{"formula": "elpasolite-type N₂H₈NaInF₆", "xc": "r²SCAN", "EFG Vzz (Na) [×10²¹ V/m²]": 0.00, "EFG Vzz (In) [×10²¹ V/m²]": 0.00, "EFG Vzz (N) [×10²¹ V/m²]": 0.00, "EFG Vzz (H) [×10²¹ V/m²]": 3.22, "EFG asymmetry parameter η at the H site": 0.00, "magnitude of e²qQ/h at the H site [MHz]": 0.222}
{"formula": "Li₄CaB₂O₆", "sg": "#58", "xc": "r2SCAN shifted to the HSE06 gap", "long-wavelength refractive index": 1.60, "ε_inf": 2.55, "n(589 nm)": 1.61, "birefringence in the long-wavelength limit": 0.064, "double refraction for 589 nm light": 0.067, "V-number": 68}
{"formula": "Ni₃S", "sg": "#12", "xc": "r²SCAN", "elastic constant C11 [GPa]": 244, "elastic constant C12 [GPa]": 109, "elastic constant C13 [GPa]": 129, "elastic constant C22 [GPa]": 211, "elastic constant C23 [GPa]": 119, "elastic constant C33 [GPa]": 211}
{"formula": "CrRb₂Cl₄F₂", "sg": "#69", "xc": "r2SCAN+U+rVV10", "electron DOS effective mass [m0]": 8.9, "NC (300 K) [per cm³]": 6.6e+20, "energy distance to the next-lowest conduction band with the same spin orientation [eV]": 1.49, "mh [m0]": 1.6, "m*_DOS,h [m0]": 2.8, "hole effective density of states (Nv) at 300 K [per cm³]": 1.2e+20}